Calculated properties

With PBEsol+D3, we obtain for GaAl2N3 (space group No. 186) (remark: doubtful: it includes the strain energy of another functional's geometry) a total energy minus that of the P3m1 configuration in which 17% of pairs are unlike of 0.316 meV/atom.
Calculations on ordered Sn0.25Si0.25Ge0.5 (space group No. 156) (P3m1 configuration, 33% heteroatomic pairs) with HSE06 (remark: doubtful: it includes the strain energy of another functional's geometry) yield a total energy minus that of the P3m1 configuration in which 17% of pairs are unlike of 1.533 meV/atom.